First-principles data

PBEsol on HSE06 geometries predicts that the Li–vacancy complex (Li_Al–V_N) in AlN (charge 0, spin 1/2, about Cs symmetry, nucleus: N with 4 Al at 1.84 to 1.93 Å, 3.14 Å from the atom with the most spin, mean of 2 alike) has an isotropic ¹⁴N hyperfine coupling a of 4.68 MHz, an axial ¹⁴N hyperfine coupling b (A∥ = a + 2b) of 1.35 MHz, a quadrupole coupling eQVzz/h of ¹⁴N of 0.39 MHz and a net spin on the atom (in its Voronoi cell) of 0.028 electrons. HSE06 predicts that the C–vacancy complex (C_B–V_N) in h-BN (P63/mmc) (at the measured lattice, charge -1, spin 1/2, about C1 symmetry, nucleus: N with 3 B at 1.44 to 1.47 Å, 2.83 Å from the atom with the most spin) (remark: this charge is never the stable one) has an isotropic ¹⁴N hyperfine coupling a of 0.68 MHz, an axial ¹⁴N hyperfine coupling b (A∥ = a + 2b) of 1.49 MHz, a quadrupole coupling eQVzz/h of ¹⁴N of -0.71 MHz, a field-gradient asymmetry η of 0.47, a net spin on the atom (in its Voronoi cell) of 0.026 electrons and a net s spin on the atom (in its PAW sphere) of 0.001 electrons.